| Formula | Space group | System | Method | Remark | Formation energy E_f [eV] |
|---|---|---|---|---|---|
| InGa6As5Sb2 | Imm2 | neutral Ga vacancy (site 5 of 6), 28-atom supercell, elemental reference states | r2SCAN meta-GGA | - | 2.05 |
| NbMoN | P3m1 | neutral Nb interstitial, 27-atom cell, from the pure elements | MS-PBEl | doubtful: it includes the strain energy of another functional's geometry | 4.57 |
| Cu5SnAs | P4/mmm | neutral As vacancy, 28-atom supercell, elemental reference states | r2SCAN meta-GGA | - | 1.56 |
| W2IrCo | P4/mmm | neutral Ir-on-Co antisite defect, 32-atom supercell, elemental reference states | r2SCAN meta-GGA | - | -0.82 |
| Ga2NP | Cm | neutral Li in an interstitial position, 24-atom supercell, elemental reference states | DFT-LDA | doubtful: it includes the strain energy of another functional's geometry | 0.14 |
| TaNb2WS8 | P-6m2 | neutral Ta vacancy, 48-atom supercell, elemental reference states | r²SCAN+SOC | doubtful: it includes the strain energy of another functional's geometry | 5.75 |
| Pd12AuIn3 | P4/mmm | neutral Pd vacancy (site 3 of 5), 32-atom supercell, elemental reference states | BEEF-vdW | doubtful: it includes the strain energy of another functional's geometry | 0.81 |
| Ba4Ag3Ga | Pmm2 | neutral Ba vacancy (next to 6 Ag and 1 Ga), 32-atom supercell, elemental reference states | MS-B86bl | doubtful: it includes the strain energy of another functional's geometry | 1.48 |
| AlB2As3 | P3m1 | neutral As-on-Al antisite defect, 54-atom supercell, elemental reference states | r2SCAN meta-GGA | - | 2.23 |
| Y2Pt2Pd4B | I4/mmm | neutral B vacancy, 36-atom supercell, elemental reference states | HSE06 hybrid DFT | doubtful: it includes the strain energy of another functional's geometry | -0.14 |
| ordered WVS3.5Se0.5 | Cm | neutral vanadium vacancy (site 1 of 2), 24-atom supercell, elemental reference states | DFT-LDA | doubtful: it includes the strain energy of another functional's geometry | 4.94 |
| In2NP | P3m1 | neutral H in an interstitial position, 36-atom supercell, elemental reference states | GGA-PBEsol | doubtful | -0.36 |